RPBE ΔSCF on r2SCAN+rVV10 geometries predicts that an N atom (in N2; bonded to N, and to 3 Mo of the surface; one of 2 alike) of reacted N2O (split into N2 (on Mo) and O (on Mo)) on clean Mo(110) surface (0.89 nm⁻² coverage) (remark: not checked against measurements; other products may be lower) has a ΔEB(N 1s) vs. N bonded to N in N2O(g), Φ of the adsorbate-free surface added of -5.48 eV.
HSE06 on r2SCAN+rVV10 geometries gives an antiparallel bilayer of HfS2 on H-MoTe2 in AbA CbA stacking (stacking order: bottom → top, anions: uppercase, in-plane lattices: strained to match) (remark: not checked against measurements) a computed E_gap of 0.33 eV.